{"compound": "SiC", "space_group": "R3m", "system": "neutral C antisite on the Si site (C_Si), (111)-oriented, in-plane biaxial strain of -1%, supercell size 54 atoms", "experimental value": "undoped SiC (phase not stated): band gap 2.86 eV (single crystal, 300 K, optical absorption)", "method": "PBE0@PBE", "theoretical widest gap near the Fermi level [eV]": 2.817, "theoretical gap between filled and empty levels [eV]": 2.817}
{"compound": "RbLiO", "space_group": "P63/mmc", "method": "HSE06 hybrid DFT", "theoretical widest gap near the Fermi level [eV]": 4.090, "theoretical gap between filled and empty levels [eV]": 4.090}